Calculated properties

[PBEsol] In2O3 (C2/m): hole effective mass (harmonic mean over directions) = 1.178 m_e
[HSE06] Zr4Sr3BaO12 (P-42m): E_form = -3.5 eV per atom